Simulation summary

tantalum molybdenum boride TaMoB4 [Pmmm] by MACE-MPA-0 (machine-learned potential) => shear modulus (Hill average) 189.9 GPa, Young's modulus (Hill average) 461.9 GPa
Ga2TeSe [P-6m2], 4 GPa by PBE+D3(BJ) => volume 24.7 Å³ per atom
PdNiIn3 [P3m1], +0.75% uniaxial strain along [11-20] by DFT (PBEsol) => density of states within about 0.2 eV of the Fermi level 0.309 states/eV per atom, energy relative to the unstrained cell 0.350 meV/atom, uniaxial stress, positive in tension 0.806 GPa
Hg2Sn [Fm-3m] by PET-OMat-S (machine-learned potential) (remark: without LO-TO splitting) => highest zone-center phonon frequency 72 cm⁻¹
yttrium scandium gallium oxide YScGa2O6 [P-3m1], -1.5% equibiaxial strain in (10-10) by r2SCAN meta-GGA => volume 11.6 Å³ per atom
Ruddlesden-Popper SnSr2O4 [I4/mmm], -1% equibiaxial strain in (001) by CHGNet 0.3.0 (machine-learned potential) => energy relative to the unstrained cell 1.785 meV/atom, mean in-plane stress, positive in tension -1.967 GPa
CuAu-ordered Ga2AsSb [P-4m2], Pm order with 67% unlike pairs by DFT (PBE) => energy relative to the R3m order -3.263 meV/atom
MoNiSi4 [R-3m], at 2.5 GPa by PET-MAD-S 1.6 (machine-learned potential) => volume 14.2 Å³ per atom
GeTiO4 [F-43m] by DFT (PBEsol) => density 2.224 g/cm³, mean distance to the nearest neighbour 1.761 Å, lattice constant a 8.198 Å, mean distance from the Ti site to its 4 nearest neighbours 1.796 Å
Fe2AsCl [P-6m2] by DFT (PBEsol) => net magnetic moment 0.92 μB per atom
calcium zinc nitride Ca2ZnN2 [I4/mmm], +0.8% equibiaxial strain in (001) by DFT (PBE) => mean electron effective mass 1.31 electron masses
PbZnF4 [Cmc21] by r2SCAN meta-GGA (remark: doubtful) => hole mass (harmonic mean over directions) 2.228 m_e
potassium cadmium iodide KCdI3 [Pm-3m] by PET-OMAD-S (machine-learned potential) => volume 40.3 Å³ per atom
Cu4ICl3 [P-43m], -3% biaxial strain in (111), no Poisson relaxation by GFN1-xTB (tight binding) => mean electron effective mass 0.32 electron masses
Ge3SiO8 [R-3], +2.4% biaxial strain in (0001), no Poisson relaxation by DFT (PBEsol) (remark: doubtful) => mean electronic relative permittivity 5.770, long-wavelength refractive index (mean over directions) 2.402
niobium titanium carbide NbTi3C4 [R-3m], -1% equibiaxial strain in (0001) by DFT-LDA => volume 9.9 Å³ per atom